First-principles data

HISS gives orthorhombic LaPd2SbAs in Cmcm (on the lattice of LaMn2SbAs) an electronic DOS in a window of about ±0.2 eV centered on the Fermi energy of 0.465 states/eV per atom.
LDA (VWN) gives MgTaPt2 in P4/mmm an electronic DOS in a window of about ±0.2 eV centered on the Fermi energy of 0.377 states/eV per atom and a Fermi-surface average of vF of 6.469 10⁵ m/s.
DFT-PBEsol predicts that tetragonal Ti3NiRh2 in P4/mmm (on the lattice of Ti3IrRh2) has an electronic DOS in a window of about ±0.2 eV centered on the Fermi energy of 1.357 states/eV per atom.
r2SCAN-L gives orthorhombic Sr2InSi in Amm2 an electronic DOS in a window of about ±0.2 eV centered on the Fermi energy of 0.336 states/eV per atom and a Fermi-surface average of vF of 3.913 10⁵ m/s.
DFT-r2SCAN gives tetragonal HfAg5 in P4/mmm an electronic DOS in a window of about ±0.2 eV centered on the Fermi energy of 0.518 states/eV per atom.
HISS+SOC predicts that WAlN2 in P3m1 has an electronic DOS in a window of about ±0.2 eV centered on the Fermi energy of 0.447 states/eV per atom and a Fermi-surface average of vF of 2.724 10⁵ m/s.
DFT-PBEsol gives cubic NbRu2Ga in Fm-3m (on the lattice of VRu2Ga) an electronic DOS in a window of about ±0.2 eV centered on the Fermi energy of 0.082 states/eV per atom.
DFT-HSE06 predicts that orthorhombic Ta3Ir5 in Amm2 (at 12 GPa) has an electronic DOS in a window of about ±0.2 eV centered on the Fermi energy of 0.357 states/eV per atom.